Mg2Cd3SSe4 (space group R3m), +1.5% biaxial strain in the (0001) plane
functional: GGA-PBEsol
theoretical band gap: 1.02 eV

orthorhombic WRuIr$_{2}$ (space group Cmcm)
functional: BLYP
theoretical band gap: 0.00 eV